Computed values

Q: What does r²SCAN give for Y5IrIn2 [Pnma]?
A: The principal component of the electric field gradient at the indium site is 12.9 ×10²¹ V/m², the asymmetry parameter of the electric field gradient at In is 0.07, the unsigned quadrupole coupling constant (QCC) of In is 241 MHz and the highest-frequency In NQR line is 40.1 MHz.